Calculated properties

According to r²SCAN+rVV10, an O atom (bonded to C; one of 2 alike) of intact adsorbed tricarbonyl(1,3-cyclohexadiene)ruthenium on hydroxylated (-111) surface of monoclinic ZrO2 with 4.5 bridging OH groups per nm² (θ = 0.75 nm⁻²) has a r(O-C) of 1.14 Å and a height above the topmost non-hydrogen atom of the adsorbate-free surface of 5.3 Å. According to r²SCAN ΔSCF on r²SCAN+rVV10 geometries, a surface Zn atom (bonded to 4 O; 1.3 Å below the adsorbate-free surface's top heavy atom; one of 3 alike) beside reacted HCOOH (split into OH (on Zn) and CHO (on O and Zn)) on hydroxylated wurtzite ZnO(0001) (5.6 bridging OH/nm²) (θ = 0.92 nm⁻²) (remark: the slab has an unscreened polarization field; other products may be lower) has a final-state contribution to the Zn 2p3/2 core-level shift relative to the substrate peak of 0.21 eV. According to r2SCAN meta-GGA, TiAl (P4/mmm) (L10 structure, in tension along [110], other stresses relaxed) (remark: past the first instability in r2SCAN) has a d(Ti–Ti) (most elongated Ti–Ti bond, tensile strain ε = 16.2%) of 3.268 Å and a d(Ti–Ti) (most elongated Ti–Ti bond, tensile strain ε = 17.5%) of 3.303 Å. According to HSE06 on r²SCAN geometries, an O atom (bonded to 3 Ga; 3.56 Å from the defect) at an O vacancy with one H 2.9 Å away (charge -1; as H on metal; the missing O was bonded to 4 Ga; the metals nearest to the vacant site are Ga at 1.4 Å, Ga at 1.5 Å, Ga at 2.4 Å, Ga at 3.5 Å and Ga at 3.8 Å) in a-In-Ga-O (cation ratio In:Ga = 1:5) (remark: such values missed their lab check; a learned potential made the glass; metals trap two of the electrons, and in HSE06 such forms are almost never as stable as charge +1) has a ¹⁷O C_Q of 3.33 MHz. According to HISS, a Ga-site vacancy paired with a Si atom occupying a Ga lattice site in wurtzite GaN (total magnetic moment 1 μB for q = -1 and 0 μB for q = -2) has a configuration coordinate displacement ΔQ for the -1/-2 transition of 1.71 amu^½ Å and a largest atom displacement on changing charge state, -1/-2 of 0.11 Å. According to rev-vdW-DF2, CH3F(ads) → CH3(ads) + F(ads) on Ti5Si3(0001) with mixed Si/Ti termination (remark: this method missed its lab check; the program warned about an electronic state) has a forward barrier E_a,fwd, referenced to the adsorbed reactant of 0.45 eV and an apparent activation energy relative to the gas-phase reactant of -0.13 eV. According to G0W0@ωB97X-D3(BJ)//ωB97X-D3(BJ), gaseous SiCl2(NCO) (name: dichloro(isocyanato)silicon) (remark: not checked against measurements) has a binding energy of occupied level 13, counted from the highest, with levels of like energy grouped of 16.7 eV, a binding energy of occupied level 14, counted from the highest, with levels of like energy grouped of 17.9 eV, a binding energy of occupied level 15, counted from the highest, with levels of like energy grouped of 20.5 eV, a binding energy of occupied level 16, counted from the highest, with levels of like energy grouped of 25.6 eV, a binding energy of occupied level 17, counted from the highest, with levels of like energy grouped of 26.3 eV and a binding energy of occupied level 18, counted from the highest, with levels of like energy grouped of 29.7 eV. At the r²SCAN+rVV10//rev-vdW-DF2 level, CH3CHCH2 on Si-terminated CoSi2(111) with 16.1 preadsorbed Si atoms per nm² (periodic surface cell of 1.12 square nanometres) (remark: the same calculation in rev-vdW-DF2 missed its lab check on clean surfaces) shows a binding energy to the surface (negative if bound) of -1.50 eV and a change in adsorption energy relative to the clean surface (positive = weaker binding) of -0.54 eV. According to r²SCAN ΔSCF, an In atom (neighbours O at 2.09, 2.10, 2.14, 2.16 and 2.18 Å; nearest metal Zn at 2.96 Å; 2.33 Å from the defect) at an O vacancy (charge +2; the missing O was bonded to 3 In; nearest metals In at 2.3 Å, In at 2.4 Å, In at 2.5 Å, Zn at 3.2 Å and In at 3.4 Å) in amorphous In-Ga-Zn oxide (In:Ga:Zn = 2:1:2) (remark: not checked against measurements; a learned potential made the glass; includes a lasting rearrangement of the glass; without the cell's charged background, about 0.2 eV higher per unit of positive charge) has a XPS chemical shift ΔE_b of the In 3d level relative to its mean in the defect-free film of 0.32 eV. At the harmonic transition-state theory on RPBE//rev-vdW-DF2 level, the CH3C(O)CHCHCHCH* + O* → CH2C(O)CHCHCHCH* + OH* step on the (111) surface of Pt (remark: the barrier may be too low, as DFT didn't follow the whole path) shows a log₁₀(k_1/s⁻¹), forward step, per site with θ = 1 for each adsorbed reactant, T = 200 °C of -1.9, a log₁₀(k_1/s⁻¹), forward step, per site with θ = 1 for each adsorbed reactant, T = 300 °C of 0.4, a log₁₀(k_1/s⁻¹), forward step, per site with θ = 1 for each adsorbed reactant, T = 400 °C of 2.1 and a log₁₀(k_−1/s⁻¹), reverse step, per site with θ = 1 for each reacting adsorbate, T = 300 °C of 1.8. According to DFT-LDA, polar Pca2₁ ZrO2 containing Lu on 6.25% of cation sites together with compensating O-site vacancies on 1.56% of O sites (ε = 0% (biaxial), (111) film, Zr30Lu2O63 SQS supercell, uniform P reversal, spacer and polar layers trading places) (remark: the same calculation in r2SCAN+rVV10 missed its lab check; real films switch at far lower fields) has a homogeneous-switching coercive field from the path's steepest slope, forward of 8.4 MV/cm and an intrinsic coercive field from the maximum slope of the switching path, backward of 6.7 MV/cm. According to optB86b-vdW on r²SCAN geometries, Pt migration by the interstitial mechanism in ZrB2 (P6/mmm) (remark: not checked against measurements; may not be converged with the cell's size; a lower path may be missing) has a solution energy at the highest saddle point, relative to bulk Pt of 11.56 eV.